Simulation summary

rhombohedral BaTiO<sub>3</sub>, substitutional F impurity at the O site; r²SCAN with HSE06 band edges (remark: further charges may be stable); unpaired electrons (charge +1): 0.00; unpaired electrons (charge 0): 1
Cu2InAlS4 [I-4], Mg on Al's site; r²SCAN with HSE06 band edges; unpaired electrons (charge 0): 1; unpaired electrons (charge -1): 0.00
YAlO<sub>3</sub> perovskite, Y self-interstitial; r²SCAN with HSE06 band edges; unpaired electrons (charge +3): 0.00; unpaired electrons (charge +2): 1; unpaired electrons (charge +1): 0.00; unpaired electrons (charge 0): 1; unpaired electrons (charge -1): 0.00; unpaired electrons (charge -2): 1
chalcopyrite CuAlS2 [I-42d], S on Al's site; r²SCAN with HSE06 band edges; unpaired electrons (charge +1): 0.00; unpaired electrons (charge 0): 1; unpaired electrons (charge -1): 0.00; unpaired electrons (charge -2): 1; unpaired electrons (charge -3): 0.00
RbDyS<sub>2</sub> [R-3m, #166], substitutional P impurity at the S site; r²SCAN+rVV10 with HSE06 band edges; unpaired electrons (charge +3): 0.00; unpaired electrons (charge +2): 1; unpaired electrons (charge 0): 1; unpaired electrons (charge -1): 0.00
SrBiO<sub>2</sub>Br [Cmcm, #63], substitutional Se impurity at the Br site; r²SCAN with HSE06 band edges; unpaired electrons (charge +1): 0.00; unpaired electrons (charge 0): 1; unpaired electrons (charge -1): 0.00
Na<sub>6</sub>MgS<sub>4</sub> [P6<sub>3</sub>mc, #186], Na vacancy, 6c position, (x, y, z) = (0.47, 0.53, 0.33); r²SCAN with HSE06 band edges (remark: further charges may be stable); unpaired electrons (charge 0): 1; unpaired electrons (charge -1): 0.00
columbite-type MgV<sub>2</sub>O<sub>6</sub>, vanadium-on-Mg antisite; r²SCAN with HSE06 band edges; unpaired electrons (charge +3): 0.00; unpaired electrons (charge +2): 1; unpaired electrons (charge +1): 2; unpaired electrons (charge 0): 3; unpaired electrons (charge -1): 4; unpaired electrons (charge -2): 5
K<sub>2</sub>Pb(OH)<sub>6</sub> [R-3, #148], O vacancy; r²SCAN with HSE06 band edges (remark: further charges may be stable); unpaired electrons (charge +2): 0.00; unpaired electrons (charge +1): 1; unpaired electrons (charge 0): 0.00
SrIn<sub>2</sub>P<sub>2</sub> [P6<sub>3</sub>/mmc, #194], substitutional N impurity at the P site; r²SCAN+rVV10 with HSE06 band edges; unpaired electrons (charge 0): 0.00; unpaired electrons (charge -1): 1
4H-SiC [P63mc], Ga on Si's site, site 2b at 1/3 2/3 0.25; r²SCAN with HSE06 band edges (remark: further charges may be stable); unpaired electrons (charge 0): 1; unpaired electrons (charge -1): 0.00
ordered Mg<sub>0.75</sub>Zn<sub>0.25</sub>Se [P-43m, #215], Se-on-Zn antisite; r²SCAN+rVV10 with HSE06 band edges; unpaired electrons (charge +2): 0.00; unpaired electrons (charge +1): 1; unpaired electrons (charge 0): 0.00; unpaired electrons (charge -1): 1; unpaired electrons (charge -2): 0.00